Calculated properties

According to harmonic transition-state theory on r²SCAN+rVV10//rev-vdW-DF2, the reaction Ru(acac)2(CO)2* + H* → Ru(acac)(CO)2* + Hacac* on Ru(10-15) precovered with 8.9 H per nm² (1.69 nm² cell, Hacac: acetylacetone (enol), acac: acetylacetonate) (remark: the same calculation in rev-vdW-DF2 missed its lab check on clean surfaces' barriers; DFT didn't follow the whole path; may be too fast, as any rise to the separated fragments isn't counted) has a log10 of the forward rate constant in s⁻¹ at 200 °C, per site at unit coverages of 2.6, a log10 of the forward rate constant in s⁻¹ at 300 °C, per site at unit coverages of 4.5 and a log10 of the forward rate constant in s⁻¹ at 400 °C, per site at unit coverages of 5.9.
At the harmonic transition-state theory on r²SCAN+rVV10//rev-vdW-DF2 level, the reaction RhCl(PF3)2* → RhCl(PF3)* + PF3* on Rh(211) precovered with 7.9 NH per nm² (1.78 nm² cell) (remark: the same calculation in rev-vdW-DF2 missed its lab check on clean surfaces' barriers; an adsorbed state may be short-lived; it may split as it lands; the saddle has no imaginary mode on a rigid slab; the slab's lower magnetic state isn't used; may be too fast, as any rise to the separated fragments isn't counted) shows a base-10 logarithm of the forward reaction rate constant in s⁻¹ at 200 °C of 13.0, a base-10 logarithm of the forward reaction rate constant in s⁻¹ at 300 °C of 13.1 and a base-10 logarithm of the forward reaction rate constant in s⁻¹ at 400 °C of 13.1.
At the harmonic transition-state theory on optB88-vdW//rev-vdW-DF2 level, the reaction Ir(CH2CHCHCH2)(Cp)* → Ir(CH2CHCCH2)(Cp)* + H* on Ir(211) precovered with 5.5 H per nm² (1.82 nm² cell) (remark: the same calculation in rev-vdW-DF2 missed its lab check on clean surfaces' barriers; may be too fast, as any rise to the separated fragments isn't counted) shows a base-10 logarithm of the forward reaction rate constant in s⁻¹ at 200 °C of 4.6, a base-10 logarithm of the forward reaction rate constant in s⁻¹ at 300 °C of 6.1, a base-10 logarithm of the forward reaction rate constant in s⁻¹ at 400 °C of 7.2 and a log10 of the probability of reaction per impinging gas molecule at 300 °C, provided the layer does not block it of 0.0.
According to harmonic transition-state theory on r²SCAN+rVV10//rev-vdW-DF2, the reaction Mo(C6H6)2* + O* → Mo(cyclo[CCHCHCHCHCH])(C6H6)* + OH* on Mo(111) (remark: the same calculation in rev-vdW-DF2 missed its lab check on barriers) has a log10 of the forward rate constant in s⁻¹ at 200 °C, per site at unit coverages of 4.7, a log10 of the forward rate constant in s⁻¹ at 300 °C, per site at unit coverages of 6.1 and a log10 of the forward rate constant in s⁻¹ at 400 °C, per site at unit coverages of 7.1.
At the harmonic transition-state theory on RPBE//rev-vdW-DF2 level, splitting of CHCN* into CH* + CN* on the mixed aluminum/ruthenium-terminated RuAl(110) surface shows a base-10 logarithm of the forward reaction rate constant in s⁻¹ at 200 °C of 8.1, a base-10 logarithm of the forward reaction rate constant in s⁻¹ at 300 °C of 9.0, a base-10 logarithm of the forward reaction rate constant in s⁻¹ at 400 °C of 9.7 and a log₁₀(k_−1/s⁻¹), reverse step, per site with θ = 1 for each reacting adsorbate, T = 300 °C of 1.0.